DFT results

r2SCANh gives YMg3Al5C6 (Cm) a theoretical electronic band gap of 2.15 eV.